crystal  case  method  remark  S 2p3/2 binding energy shift relative to S bonded to 2 O in gas-phase SO<sub>2</sub> [eV]
am-HfO<sub>2</sub> with a surface OH concentration of 6.7 per nm²  S atom (bonded to 2 O, and to O of the surface) of intact adsorbed SO2, coverage 0.84 per nm²  HSE06 ΔSCF on r2SCAN+rVV10 geometries  not checked against measurements; one small patch, and a learned potential made the glass  -3.52